Relaxed structures from a DFT study of MoO2Br2 adsorbed on Si-terminated tetragonal MoSi2(112) precovered with 19.4 Mo per nm²

They can include metastable forms and reference structures, such as a clean host or a free molecule. Learned potentials proposed many of the starting structures, and made any amorphous part.

A slab (Br2Mo49O2Si60), relaxed in rev-vdW-DF2 with the first 48 atoms held:
113
Lattice="12.8556 0 0 -3.222 9.6417 0 0 0 27.5" pbc="T T F"
Si 3.178 3.18 6
Si 9.606 3.18 6
Si -0.039 6.394 6
Si 6.389 6.394 6
Si 3.172 9.608 6
Si 9.6 9.608 6
Si 5.609 2.397 6.673
Si 12.036 2.397 6.673
Si 2.392 5.611 6.673
Si 8.82 5.611 6.673
Si -0.825 8.825 6.673
Si 5.603 8.825 6.673
Mo 1.581 1.583 7.321
Mo 8.009 1.583 7.321
Mo 4.793 4.797 7.321
Mo 11.22 4.797 7.321
Mo 1.576 8.011 7.321
Mo 8.004 8.011 7.321
Si 3.982 0.769 7.968
Si 10.41 0.769 7.968
Si 0.765 3.983 7.968
Si 7.193 3.983 7.968
Si 3.977 7.197 7.968
Si 10.404 7.197 7.968
Si 3.196 3.199 8.641
Si 9.624 3.199 8.641
Si -0.02 6.413 8.641
Si 6.407 6.413 8.641
Si 3.191 9.627 8.641
Si 9.619 9.627 8.641
Mo 5.597 2.385 9.289
Mo 12.024 2.385 9.289
Mo 2.38 5.599 9.289
Mo 8.808 5.599 9.289
Mo -0.836 8.813 9.289
Mo 5.591 8.813 9.289
Si 1.57 1.571 9.937
Si 7.997 1.571 9.937
Si 4.781 4.785 9.937
Si 11.209 4.785 9.937
Si 1.564 7.999 9.937
Si 7.992 7.999 9.937
Si 4 0.787 10.609
Si 10.428 0.787 10.609
Si 0.784 4.001 10.609
Si 7.212 4.001 10.609
Si 3.995 7.215 10.609
Si 10.423 7.215 10.609
Mo 3.183 3.183 11.266
Mo 9.61 3.186 11.264
Mo -0.03 6.403 11.272
Mo 6.405 6.41 11.281
Mo 3.18 9.62 11.265
Mo 9.607 9.614 11.276
Si 5.57 2.365 11.934
Si 12.022 2.382 11.899
Si 2.377 5.593 11.915
Si 8.805 5.591 11.937
Si -0.843 8.8 11.942
Si 5.587 8.816 11.917
Si 11.221 4.795 12.549
Si 1.596 8.034 12.547
Si 1.604 1.58 12.578
Si 8.004 1.602 12.558
Si 4.79 4.804 12.555
Si 8.022 8.019 12.59
Mo 10.418 0.8 13.231
Mo 0.796 3.999 13.198
Mo 7.2 4.016 13.227
Mo 3.996 7.208 13.174
Mo 10.434 7.189 13.245
Mo 3.983 0.772 13.25
Si -0.005 6.434 13.904
Si 6.411 6.42 13.932
Si 9.63 9.619 13.89
Si 3.175 3.179 14.038
Si 9.607 3.182 13.992
Si 3.189 9.621 13.993
Si -0.761 2.37 14.526
Si 5.585 2.4 14.578
Si 2.451 5.706 14.597
Si 5.675 8.941 14.609
Si 8.868 5.637 14.653
Si -0.848 8.753 14.777
Mo 7.952 1.641 15.146
Mo -1.538 4.752 15.099
Mo 4.797 4.774 15.143
Mo 1.633 8.062 15.135
Mo 1.595 1.566 15.185
Mo 8.086 8.119 15.225
Mo 0.879 4.094 15.912
Mo 4.272 7.284 15.946
Mo 7.257 4.167 16.042
Mo 3.995 0.841 16.115
Mo 10.378 1 16.083
Mo -2.315 7.003 16.209
Mo -2.927 9.539 16.521
Mo 9.627 3.673 16.712
Mo 3.254 9.592 16.773
Mo 3.25 3.491 16.89
Mo -0.724 2.444 17.043
Mo 8.097 6.3 17.102
Mo 5.556 2.658 17.19
Mo 1.934 6.103 17.152
Mo -0.068 8.128 17.211
Mo 6.01 8.637 17.259
Mo -0.48 5.784 17.587
Mo 5.05 5.684 17.656
Mo 8.032 1.599 17.783
O 3.301 5.02 18.263
O 6.602 6.825 18.259
Br 6.439 2.716 19.607
Br 5.707 9.626 19.637

A slab (Br2Mo49O2Si60), relaxed in rev-vdW-DF2 with the first 48 atoms held:
113
Lattice="12.8556 0 0 -3.222 9.6417 0 0 0 27.5" pbc="T T F"
Si 3.178 3.18 6
Si 9.606 3.18 6
Si -0.039 6.394 6
Si 6.389 6.394 6
Si 3.172 9.608 6
Si 9.6 9.608 6
Si 5.609 2.397 6.673
Si 12.036 2.397 6.673
Si 2.392 5.611 6.673
Si 8.82 5.611 6.673
Si -0.825 8.825 6.673
Si 5.603 8.825 6.673
Mo 1.581 1.583 7.321
Mo 8.009 1.583 7.321
Mo 4.793 4.797 7.321
Mo 11.22 4.797 7.321
Mo 1.576 8.011 7.321
Mo 8.004 8.011 7.321
Si 3.982 0.769 7.968
Si 10.41 0.769 7.968
Si 0.765 3.983 7.968
Si 7.193 3.983 7.968
Si 3.977 7.197 7.968
Si 10.404 7.197 7.968
Si 3.196 3.199 8.641
Si 9.624 3.199 8.641
Si -0.02 6.413 8.641
Si 6.407 6.413 8.641
Si 3.191 9.627 8.641
Si 9.619 9.627 8.641
Mo 5.597 2.385 9.289
Mo 12.024 2.385 9.289
Mo 2.38 5.599 9.289
Mo 8.808 5.599 9.289
Mo -0.836 8.813 9.289
Mo 5.591 8.813 9.289
Si 1.57 1.571 9.937
Si 7.997 1.571 9.937
Si 4.781 4.785 9.937
Si 11.209 4.785 9.937
Si 1.564 7.999 9.937
Si 7.992 7.999 9.937
Si 4 0.787 10.609
Si 10.428 0.787 10.609
Si 0.784 4.001 10.609
Si 7.212 4.001 10.609
Si 3.995 7.215 10.609
Si 10.423 7.215 10.609
Mo 3.177 9.617 11.25
Mo 3.183 3.177 11.281
Mo 9.616 3.196 11.265
Mo -0.025 6.402 11.284
Mo 6.387 6.405 11.268
Mo 9.613 9.616 11.282
Si 5.583 2.378 11.916
Si 12.024 2.372 11.933
Si 2.384 5.584 11.909
Si 8.799 5.609 11.924
Si 5.577 8.817 11.915
Si -0.844 8.8 11.956
Si 8.015 1.593 12.51
Si 8.003 8.024 12.546
Si 1.6 1.581 12.594
Si 4.801 4.782 12.587
Si 11.229 4.819 12.569
Si 1.6 8.014 12.566
Mo 4.016 0.765 13.246
Mo 10.411 0.807 13.243
Mo 0.787 3.996 13.203
Mo 7.213 4.014 13.197
Mo 4.003 7.222 13.218
Mo 10.411 7.215 13.228
Si 6.41 0.011 13.929
Si 9.637 3.252 13.89
Si 3.172 3.139 13.98
Si 0.029 6.414 13.966
Si 6.354 6.397 13.95
Si 9.639 9.611 13.991
Si 2.532 5.604 14.536
Si 5.63 2.395 14.579
Si 5.556 8.884 14.593
Si 12.007 2.396 14.671
Si 8.787 5.696 14.656
Si -0.73 8.81 14.738
Mo 8.042 1.687 15.04
Mo 7.935 8.118 15.087
Mo 1.582 1.558 15.208
Mo 4.829 4.705 15.211
Mo 11.198 4.905 15.16
Mo 1.793 7.966 15.166
Mo 0.75 4.259 15.879
Mo 7.341 3.98 16.025
Mo 4.269 0.662 16.142
Mo 4.254 7.162 16.084
Mo 10.364 7.363 16.094
Mo 10.317 0.77 16.193
Mo 9.913 3.221 16.605
Mo 6.929 6.343 16.612
Mo 3.145 3.167 16.704
Mo -0.058 6.886 16.696
Mo 4.092 9.604 16.746
Mo 9.474 9.634 16.887
Mo 2.452 5.697 17.119
Mo -0.343 2.387 17.161
Mo 5.506 2.78 17.203
Mo 9.355 5.453 17.34
Mo -0.94 9.463 17.389
Mo 6.306 8.54 17.579
O 5.673 0.805 17.728
Mo 1.874 8.43 17.838
O 1.15 6.638 18.359
Br 4.433 8.759 19.43
Br 0.099 9.451 19.684

A slab (Br2Mo49O2Si60), relaxed in rev-vdW-DF2 with the first 48 atoms held:
113
Lattice="12.8556 0 0 -3.222 9.6417 0 0 0 27.5" pbc="T T F"
Si 3.178 3.18 6
Si 9.606 3.18 6
Si -0.039 6.394 6
Si 6.389 6.394 6
Si 3.172 9.608 6
Si 9.6 9.608 6
Si 5.609 2.397 6.673
Si 12.036 2.397 6.673
Si 2.392 5.611 6.673
Si 8.82 5.611 6.673
Si -0.825 8.825 6.673
Si 5.603 8.825 6.673
Mo 1.581 1.583 7.321
Mo 8.009 1.583 7.321
Mo 4.793 4.797 7.321
Mo 11.22 4.797 7.321
Mo 1.576 8.011 7.321
Mo 8.004 8.011 7.321
Si 3.982 0.769 7.968
Si 10.41 0.769 7.968
Si 0.765 3.983 7.968
Si 7.193 3.983 7.968
Si 3.977 7.197 7.968
Si 10.404 7.197 7.968
Si 3.196 3.199 8.641
Si 9.624 3.199 8.641
Si -0.02 6.413 8.641
Si 6.407 6.413 8.641
Si 3.191 9.627 8.641
Si 9.619 9.627 8.641
Mo 5.597 2.385 9.289
Mo 12.024 2.385 9.289
Mo 2.38 5.599 9.289
Mo 8.808 5.599 9.289
Mo -0.836 8.813 9.289
Mo 5.591 8.813 9.289
Si 1.57 1.571 9.937
Si 7.997 1.571 9.937
Si 4.781 4.785 9.937
Si 11.209 4.785 9.937
Si 1.564 7.999 9.937
Si 7.992 7.999 9.937
Si 4 0.787 10.609
Si 10.428 0.787 10.609
Si 0.784 4.001 10.609
Si 7.212 4.001 10.609
Si 3.995 7.215 10.609
Si 10.423 7.215 10.609
Mo 9.6 3.184 11.245
Mo -0.026 6.404 11.243
Mo 3.2 3.186 11.274
Mo 6.396 6.403 11.26
Mo 3.181 9.614 11.278
Mo 9.62 9.632 11.279
Si 5.602 2.366 11.932
Si 12.011 2.378 11.908
Si 2.377 5.6 11.905
Si 8.814 5.614 11.897
Si 5.586 8.801 11.928
Si -0.836 8.825 11.981
Si 11.204 4.795 12.522
Si 1.593 1.606 12.62
Si 8.024 1.571 12.584
Si 4.827 4.807 12.566
Si 1.562 8.018 12.571
Si 8.002 8.024 12.556
Mo 10.412 0.777 13.205
Mo 0.785 4.009 13.184
Mo 7.222 4.008 13.197
Mo 4.005 7.205 13.232
Mo 10.402 7.206 13.182
Mo 4.03 0.787 13.271
Si 3.173 3.251 13.846
Si -0.04 6.41 13.812
Si -0.005 0.071 13.883
Si 9.56 3.163 13.916
Si 6.407 6.408 13.944
Si 3.249 9.545 13.917
Si 2.62 5.57 14.534
Si 8.912 5.729 14.517
Si 5.742 2.428 14.589
Si 11.849 2.381 14.56
Si 5.55 8.767 14.772
Mo 11.198 4.746 15.045
Mo 1.589 7.849 15.123
Mo 8.037 8.092 15.091
Mo 8.051 1.575 15.19
Mo 1.346 1.986 15.25
Mo 4.923 4.808 15.203
Si -0.421 9.511 15.236
Mo 7.44 4.192 15.973
Mo 0.799 4.896 16.038
Mo 3.741 2.289 16.148
Mo -1.026 7.162 16.095
Mo 10.443 0.649 16.267
Mo 4.004 7.226 16.282
Mo 5.642 0.282 16.372
Mo -2.819 9.232 16.35
Mo 9.851 3.387 16.646
Mo 6.541 6.764 16.636
Mo 3.095 4.528 17.043
Mo 9.363 6.105 16.962
Mo -0.587 2.552 17.091
Mo 6.101 2.641 17.18
Mo 4.836 9.366 17.198
Mo 1.581 7.059 17.595
Mo 0.073 8.873 17.617
Mo -1.043 5.377 17.75
O 9.985 0.078 18.111
Mo 8.738 9.638 18.432
O 12.251 1.794 18.881
Br 7.966 7.063 18.99
Br -1.683 9.143 19.552

A slab (Br2Mo49O2Si60), relaxed in rev-vdW-DF2 with the first 48 atoms held:
113
Lattice="12.8556 0 0 -3.222 9.6417 0 0 0 27.5" pbc="T T F"
Si 3.178 3.18 6
Si 9.606 3.18 6
Si -0.039 6.394 6
Si 6.389 6.394 6
Si 3.172 9.608 6
Si 9.6 9.608 6
Si 5.609 2.397 6.673
Si 12.036 2.397 6.673
Si 2.392 5.611 6.673
Si 8.82 5.611 6.673
Si -0.825 8.825 6.673
Si 5.603 8.825 6.673
Mo 1.581 1.583 7.321
Mo 8.009 1.583 7.321
Mo 4.793 4.797 7.321
Mo 11.22 4.797 7.321
Mo 1.576 8.011 7.321
Mo 8.004 8.011 7.321
Si 3.982 0.769 7.968
Si 10.41 0.769 7.968
Si 0.765 3.983 7.968
Si 7.193 3.983 7.968
Si 3.977 7.197 7.968
Si 10.404 7.197 7.968
Si 3.196 3.199 8.641
Si 9.624 3.199 8.641
Si -0.02 6.413 8.641
Si 6.407 6.413 8.641
Si 3.191 9.627 8.641
Si 9.619 9.627 8.641
Mo 5.597 2.385 9.289
Mo 12.024 2.385 9.289
Mo 2.38 5.599 9.289
Mo 8.808 5.599 9.289
Mo -0.836 8.813 9.289
Mo 5.591 8.813 9.289
Si 1.57 1.571 9.937
Si 7.997 1.571 9.937
Si 4.781 4.785 9.937
Si 11.209 4.785 9.937
Si 1.564 7.999 9.937
Si 7.992 7.999 9.937
Si 4 0.787 10.609
Si 10.428 0.787 10.609
Si 0.784 4.001 10.609
Si 7.212 4.001 10.609
Si 3.995 7.215 10.609
Si 10.423 7.215 10.609
Mo 3.184 3.195 11.292
Mo 9.611 3.183 11.28
Mo -0.033 6.4 11.28
Mo 6.396 6.399 11.276
Mo 3.183 9.613 11.29
Mo 9.606 9.616 11.28
Si 5.601 2.389 11.904
Si 12.03 2.382 11.907
Si 2.375 5.602 11.91
Si 8.816 5.601 11.89
Si -0.834 8.814 11.905
Si 5.587 8.813 11.903
Si 1.584 1.585 12.596
Si 8.011 1.575 12.598
Si 4.79 4.797 12.594
Si 11.227 4.792 12.573
Si 1.571 8.014 12.602
Si 8.003 8.01 12.569
Mo 4.008 0.801 13.184
Mo 10.436 0.786 13.201
Mo 0.783 4.006 13.201
Mo 7.229 4.011 13.189
Mo 3.997 7.214 13.198
Mo 10.426 7.219 13.189
Si 3.189 3.165 14.014
Si 9.594 3.157 13.978
Si -0.046 6.396 14.019
Si 6.377 6.393 13.954
Si 3.16 9.609 14.02
Si 9.612 9.607 13.993
Si 8.863 5.675 14.525
Si -0.771 2.462 14.575
Si 5.733 2.501 14.591
Si 2.446 5.663 14.578
Si -0.751 8.89 14.554
Si 5.662 8.88 14.55
Mo 1.561 1.576 15.206
Mo 4.795 4.801 15.241
Mo 11.191 4.785 15.186
Mo 1.558 8.001 15.201
Mo 8 8.016 15.177
Mo 8.03 1.537 15.252
Mo 4.151 0.982 15.907
Mo 0.858 4.129 15.943
Mo 7.391 4.11 15.931
Mo -2.375 7.287 15.921
Mo 4.117 7.28 15.934
Mo 10.57 0.902 15.96
Mo 6.577 6.56 16.645
Mo 9.889 3.223 16.705
Mo -3.115 9.622 16.749
Mo 6.563 0.053 16.837
Mo 3.24 3.449 16.798
Mo -0.08 6.501 16.785
Mo -0.415 2.524 17.223
Mo 5.867 2.674 17.198
Mo 9.056 5.699 17.17
Mo 2.491 6.01 17.184
Mo -0.654 8.966 17.182
Mo 5.802 9.019 17.156
Mo 4.122 1.02 18.4
O 6.127 1.028 18.521
O 4.193 3.028 18.49
Br 1.331 1.12 18.982
Br 1.09 7.742 18.973
